DFT results

a-InGaZnO₄ model prepared by cooling at 270 K/ps, O atom (bonded to 2 In, 1 Ga and 1 Zn; 2.53 Å from the defect) at an O vacancy holding two H (charge 0; as two H on metals; the missing O was bonded to 2 In and 2 Ga; nearest metals Ga at 1.8 Å, In at 2.1 Å, Ga at 2.4 Å, In at 2.5 Å and In at 3.6 Å); LAK on r²SCAN geometries (remark: such values missed their lab check; a learned potential made the glass); quadrupole coupling C_Q of ¹⁷O: 3.95 MHz
amorphous ternary oxide containing indium and gallium in a mole ratio of 1 to 1, O atom (bonded to 2 In and 1 Ga; 3.82 Å from the defect) at interstitial H (charge -1; as a hydroxyl; nearest metals Ga at 2.5 Å, Ga at 2.5 Å, Ga at 2.5 Å, In at 2.5 Å and Ga at 3.1 Å); DFT (r2SCAN) (remark: such values missed their lab check; a learned potential made the glass; metals trap two of the electrons, and in HSE06 such forms are almost never as stable as charge +1; includes a lasting rearrangement of the glass); quadrupole coupling C_Q of ¹⁷O: 5.91 MHz; field-gradient asymmetry η: 0.33
amorphous ternary oxide containing gallium and zinc in a mole ratio of 5 to 1, O atom (bonded to 1 Ga and 2 Zn; to 2 Ga and 2 Zn without the defect; 2.59 Å from the defect) at an O vacancy holding one H (charge -1; as H on metal; the missing O was bonded to 2 Ga and 2 Zn; nearest metals Ga at 1.4 Å, Ga at 1.7 Å, Ga at 2.1 Å, Ga at 3.0 Å and Ga at 3.6 Å); HSE06 on r²SCAN geometries (remark: such values missed their lab check; a learned potential made the glass; metals trap two of the electrons, and in HSE06 such forms are almost never as stable as charge +1); quadrupole coupling C_Q of ¹⁷O: 5.24 MHz
amorphous In-Ga-Zn oxide (In:Ga:Zn = 4:2:3), O atom (bonded to 1 In, 2 Ga and 1 Zn at 2.00 to 2.13 Å), defect-free, quenched sample 4; DFT (r2SCAN) (remark: such values missed their lab check; a learned potential made the glass); quadrupole coupling C_Q of ¹⁷O: 1.12 MHz; field-gradient asymmetry η: 0.22
amorphous In-Ga-Zn oxide (In:Ga:Zn = 2:1:1), O atom (bonded to 1 In and 2 Ga at 1.82 to 2.16 Å), defect-free, quenched sample 7; DFT (r2SCAN) (remark: such values missed their lab check; a learned potential made the glass); quadrupole coupling C_Q of ¹⁷O: 5.52 MHz; field-gradient asymmetry η: 0.29
a-InGaZnO (In:Ga:Zn = 2:1:3), O atom (bonded to 1 In and 3 Zn; 3.27 Å from the defect) at an O vacancy holding one H (charge -1; as H on metal; the missing O was bonded to 1 In and 2 Zn; nearest metals Zn at 1.9 Å, Zn at 2.2 Å, In at 2.4 Å, In at 2.8 Å and Zn at 3.1 Å); DFT (r2SCAN) (remark: such values missed their lab check; a learned potential made the glass; it may ionize in a larger cell; metals trap two of the electrons, and in HSE06 such forms are almost never as stable as charge +1); quadrupole coupling C_Q of ¹⁷O: -1.58 MHz; field-gradient asymmetry η: 0.42
amorphous In-Zn oxide (In:Zn = 1:5), O atom (bonded to 4 Zn at 1.91 to 2.34 Å), defect-free, quenched sample 2; HSE06 on r²SCAN geometries (remark: such values missed their lab check; a learned potential made the glass); quadrupole coupling C_Q of ¹⁷O: 2.95 MHz
a-InGaZnO (In:Ga:Zn = 1:1:4), O atom (bonded to 1 In, 1 Ga and 1 Zn at 1.88 to 2.12 Å), no defects, quench #4; LAK on r²SCAN geometries (remark: such values missed their lab check; a learned potential made the glass); quadrupole coupling C_Q of ¹⁷O: -3.74 MHz
a-InGaZnO (In:Ga:Zn = 4:1:1), O atom (bonded to 4 In at 2.11 to 2.63 Å), no defects, quench #4; DFT (r2SCAN) (remark: such values missed their lab check; a learned potential made the glass); quadrupole coupling C_Q of ¹⁷O: -3.33 MHz; field-gradient asymmetry η: 0.54
amorphous In-Ga oxide (In:Ga = 1:2), O atom (bonded to 1 In and 2 Ga; 3.44 Å from the defect) (the lower in coupling of 2 such) at an O vacancy (charge +2; the missing O was bonded to 1 In and 2 Ga; nearest metals Ga at 1.7 Å, Ga at 1.9 Å, In at 2.2 Å, In at 3.2 Å and Ga at 3.5 Å); LAK on r²SCAN geometries (remark: such values missed their lab check; a learned potential made the glass); quadrupole coupling C_Q of ¹⁷O: 4.71 MHz
a-InGaZnO (In:Ga:Zn = 1:2:1), O atom (neighbours Ga at 1.85 Å (which has 4 O), Ga at 1.85 Å (4 O), Ga at 2.04 Å (6 O); 2.68 Å from the defect) at an O vacancy (charge +2; the missing O was bonded to 2 In and 1 Ga; nearest metals In at 2.4 Å, Ga at 2.6 Å, Ga at 2.8 Å, In at 3.0 Å and Ga at 3.2 Å); HSE06 on r²SCAN geometries (remark: such values missed their lab check; a learned potential made the glass); quadrupole coupling C_Q of ¹⁷O: 5.34 MHz; field-gradient asymmetry η: 0.77
a-InGaZnO (In:Ga:Zn = 2:1:2), O atom (bonded to 3 In; 3.14 Å from the defect) at an O vacancy (charge 0; the missing O was bonded to 1 In, 1 Ga and 2 Zn; nearest metals Zn at 1.5 Å, Ga at 1.7 Å, In at 1.9 Å, Zn at 2.6 Å and Zn at 3.6 Å); DFT (r2SCAN) (remark: such values missed their lab check; a learned potential made the glass; the sign means little, as η is near 1); quadrupole coupling C_Q of ¹⁷O: -3.35 MHz; field-gradient asymmetry η: 0.94
a-InGaZnO (In:Ga:Zn = 1:3:6), O atom (bonded to 1 Ga and 3 Zn; 3.18 Å from the defect) at interstitial H (charge -1; as a hydroxyl; nearest metals Ga at 2.4 Å, Zn at 2.5 Å, Zn at 2.6 Å, Zn at 2.7 Å and Ga at 2.9 Å); DFT (r2SCAN) (remark: such values missed their lab check; a learned potential made the glass; metals trap two of the electrons, and in HSE06 such forms are almost never as stable as charge +1; includes a lasting rearrangement of the glass); quadrupole coupling C_Q of ¹⁷O: 3.48 MHz; field-gradient asymmetry η: 0.12
Ga₂O₃ in the amorphous state, O atom (bonded to 4 Ga; 3.17 Å from the defect) at an O vacancy (charge 0; the missing O was bonded to 3 Ga; nearest metals Ga at 1.5 Å, Ga at 1.7 Å, Ga at 2.0 Å, Ga at 2.8 Å and Ga at 3.1 Å); LAK on r²SCAN geometries (remark: such values missed their lab check; a learned potential made the glass; the sign means little, as η is near 1); quadrupole coupling C_Q of ¹⁷O: 1.97 MHz
amorphous In2O3, O atom (bonded to 4 In at 2.16 to 2.44 Å), defect-free, quenched sample 3; LAK on r²SCAN geometries (remark: such values missed their lab check; a learned potential made the glass); quadrupole coupling C_Q of ¹⁷O: 2.58 MHz
amorphous In-Ga-Zn oxide (In:Ga:Zn = 3:1:2), O atom (bonded to 2 In and 2 Zn at 1.93 to 2.22 Å), defect-free, quenched sample 2; DFT (r2SCAN) (remark: such values missed their lab check; a learned potential made the glass); quadrupole coupling C_Q of ¹⁷O: 3.45 MHz; field-gradient asymmetry η: 0.31
a-InGaZnO (In:Ga:Zn = 1:1:2), O atom (neighbours Ga at 1.86 Å (which has 4 O), Zn at 2.02 Å (4 O), Zn at 2.10 Å (4 O), In at 2.34 Å (5 O); 2.66 Å from the defect) at interstitial H (charge -1; as H on metal; nearest metals Ga at 1.7 Å, In at 1.9 Å, Zn at 2.7 Å, In at 3.1 Å and Zn at 3.2 Å); DFT (r2SCAN) (remark: such values missed their lab check; a learned potential made the glass; usually not the lowest form at this charge; the sign means little, as η is near 1); quadrupole coupling C_Q of ¹⁷O: 2.04 MHz; field-gradient asymmetry η: 0.85
amorphous ternary oxide containing indium and gallium in a mole ratio of 3 to 1, O atom (bonded to 1 In and 2 Ga; to 1 In and 3 Ga without the defect; 3.74 Å from the defect) at interstitial H (charge -1; as a hydroxyl; nearest metals Ga at 2.4 Å, Ga at 2.5 Å, In at 2.7 Å, Ga at 2.8 Å and In at 3.0 Å); DFT (r2SCAN) (remark: such values missed their lab check; a learned potential made the glass; it may ionize in a larger cell; metals trap two of the electrons, and in HSE06 such forms are almost never as stable as charge +1; includes a lasting rearrangement of the glass); quadrupole coupling C_Q of ¹⁷O: -4.95 MHz; field-gradient asymmetry η: 0.40
amorphous ternary oxide containing gallium and zinc in a mole ratio of 2 to 1, O atom (bonded to 2 Ga and 1 Zn at 1.84 to 1.93 Å), no defects, quench #1; LAK on r²SCAN geometries (remark: such values missed their lab check; a learned potential made the glass); quadrupole coupling C_Q of ¹⁷O: 5.00 MHz
a-InGaZnO (In:Ga:Zn = 2:3:1), O atom (bonded to 1 In and 2 Ga; 3.30 Å from the defect) at an O vacancy holding one H (charge -1; as H on metal; the missing O was bonded to 1 In and 2 Ga; nearest metals Ga at 1.6 Å, Ga at 2.2 Å, In at 2.5 Å, Ga at 2.7 Å and Ga at 3.5 Å); DFT (r2SCAN) (remark: such values missed their lab check; a learned potential made the glass; it may ionize in a larger cell; metals trap two of the electrons, and in HSE06 such forms are almost never as stable as charge +1); quadrupole coupling C_Q of ¹⁷O: -3.59 MHz; field-gradient asymmetry η: 0.40
a-InGaZnO (In:Ga:Zn = 10:1:1), O atom (bonded to 3 In and 1 Zn; 2.91 Å from the defect) at interstitial H (charge +1; as a hydroxyl; nearest metals In at 2.6 Å, In at 2.6 Å, Ga at 2.7 Å, In at 3.1 Å and Zn at 3.2 Å); HSE06 on r²SCAN geometries (remark: such values missed their lab check; a learned potential made the glass; the sign means little, as η is near 1); quadrupole coupling C_Q of ¹⁷O: 1.74 MHz
a-InGaZnO (In:Ga:Zn = 5:1:3), O atom (bonded to 2 In, 1 Ga and 1 Zn at 1.90 to 2.30 Å), no defects, quench #3; LAK on r²SCAN geometries (remark: such values missed their lab check; a learned potential made the glass); quadrupole coupling C_Q of ¹⁷O: 1.97 MHz
a-InGaZnO (In:Ga:Zn = 2:2:1), O atom (bonded to 1 In, 1 Ga and 1 Zn at 1.83 to 2.18 Å), no defects, quench #8; HSE06 on r²SCAN geometries (remark: such values missed their lab check; a learned potential made the glass; the sign means little, as η is near 1); quadrupole coupling C_Q of ¹⁷O: -3.21 MHz
a-InGaZnO (In:Ga:Zn = 3:1:1), O atom (bonded to 3 In; to 4 In without the defect; 1.91 Å from the defect) at interstitial H (charge -1; as a hydroxyl; nearest metals In at 2.5 Å, Zn at 2.7 Å, In at 2.7 Å, In at 2.8 Å and Zn at 3.1 Å); LAK on r²SCAN geometries (remark: such values missed their lab check; a learned potential made the glass; it may ionize in a larger cell; metals trap two of the electrons, and in HSE06 such forms are almost never as stable as charge +1); quadrupole coupling C_Q of ¹⁷O: 3.58 MHz